DFT results

BaSrIrO4 (I4mm), -2.4% biaxial strain in the (001) plane; DFT (PBEsol); average DOS within approximately ±0.2 eV of the Fermi level: 0.492 states/eV per atom; E_strained − E_unstrained: 19.02 meV per atom; average in-plane stress (tensile positive): -9.508 GPa
bcc Co; MEAM (force field) (remark: doubtful: the cell is unstable against strain in DFT); isotropic aggregate VP: 5.849 km/s; polycrystalline shear wave velocity: 2.993 km/s; Debye temperature from elastic constants: 448.0 K [experiment: Co (P63/mmc): longitudinal speed of sound = 5.88 km/s (293 K), transverse speed of sound = 3000 m/s, Debye temperature = 452 K (calorimetric)]
Mn2SSe (C2/m), +1.6% uniaxial strain along [001]; mBJ (remark: doubtful); CBM effective mass: 1.60 m0
alpha-Ga2O3 (R-3c, no. 167), uniaxially strained by +2.4% along [11-20]; vdW-DF-cx; computed Eg^dir: 2.741 eV [experiment: unstrained Ga2O3 (α (corundum), R-3c): smallest direct gap = 5.3 eV]
monoclinic ZrO2, uniaxially strained by -1.2% along [100]; rigid-ion Morse (force field); E_strained − E_unstrained: 1.381 meV per atom; uniaxial stress (+ tensile, − compressive): -3.115 GPa
ordered LiCl0.8Br0.2 (I4/mmm, no. 139); r2SCAN meta-GGA; formation enthalpy: -2.02 eV/atom
AlGa2ScO6 (Cm, no. 8); SevenNet-0 (machine-learned potential); atomic volume: 11.1 Å^3/atom
ordered Ge0.5Si0.5O2 (F-43m, no. 216); DFT (PBE); computed electronic band gap: 3.92 eV
Zn4CdMgO6 (Cm, no. 8); CHGNet 0.3.0 (machine-learned potential); atomic volume: 13.1 Å^3/atom
SnS2O6 (Pa-3, no. 205), in the SnSe2O6 lattice; HSE06@PBE; computed electronic band gap: 3.24 eV
In2GaAl3P6 (Cm), -1% uniaxial strain along [010]; DFT (PBEsol); computed electronic band gap: 1.19 eV
ordered In0.5Ga1.5O3 (R3, no. 146), +1% (0001) biaxial strain; PET-OMAD-S+D3(BJ) (machine-learned potential); atomic volume: 10.4 Å^3/atom